[PBEsol on HSE06 geometries] ZB indium phosphide, substitutional Pt on the In site, charge +1, spin 1, about Cs symmetry, nucleus: In with 4 P at 2.55 to 2.61 Å, 4.17 Å from the atom with the most spin (remark: the ground state is unsure; the isotropic part lacks core polarization): isotropic hyperfine coupling constant a_iso for ¹¹⁵In = 71.9 MHz, axial hyperfine parameter b for indium-115 (with A∥ = a + 2b) = 5.99 MHz
[hybrid DFT (HSE06)] InGaZnO4 (IGZO) (space group No. 10), substitutional W on the In site adjacent to substitutional Li on the Zn site, Ga and Zn ordered in rows, charge 0, spin 1, on the In site with 6 O at a mean 2.19 Å, about C1 symmetry, nucleus: In with 6 O at 2.15 to 2.25 Å, 3.3 Å from the atom with the most spin (remark: sensitive to the k-mesh; the isotropic part lacks core polarization): isotropic hyperfine coupling constant a_iso for ¹¹⁵In = 292 MHz, axial hyperfine parameter b for indium-115 (with A∥ = a + 2b) = 3.09 MHz